First-principles data

ordered Ga0.4Al0.6As, (100)-oriented film, roughly 8 Å in thickness, a {110} face of the cubic parent, outermost arsenic substituted with phosphorus
functional: PBE0@PBE
electron affinity: 3.59 eV

trigonal BaSb2O6 [P-31m, No. 162], neutral vacancy on the O sublattice, periodic cell with 27 atoms
functional: DFT (PBEsol)
calculated widest gap near the Fermi level: 1.586 eV
calculated gap between filled and empty levels: 1.586 eV

hexagonal NbSnS2 [P6_3/mmc, No. 194], neutral vacancy on the Sn sublattice, 32-atom supercell, referenced to the pure elements
functional: DFT (PBE)
defect formation energy: 0.82 eV

orthorhombic ordered Hf0.5Zr0.25Ti0.25O2 [Cmmm, No. 65], neutral vacancy on the O sublattice (next to 2 Hf and 1 Zr), periodic cell with 24 atoms
functional: DFT (r2SCAN)
calculated widest gap near the Fermi level: 2.357 eV
calculated gap between filled and empty levels: 0.375 eV

trigonal ordered HgSe0.5Te0.5 (11-20) surface [P3m1, No. 156], 8.9 Å thick
functional: PBE+D3(BJ)
calculated smallest direct gap: 0.845 eV

rhombohedral Li8PbO6 [R-3, No. 148], neutral interstitial Li, periodic cell with 30 atoms
functional: SCAN
net spin moment of the cell: 0.999 μB
largest spin moment on one atom: 0.216 μB

Ta4SeS [P4mm], Br substituting for S, 1 in 4
functional: DFT (PBEsol)
substitution energy: 1.53 eV

ferruccite (NaBF4) [Cmcm], (001) surface, 13.8 Å film
functional: DFT (PBEsol)
calculated band gap: 7.89 eV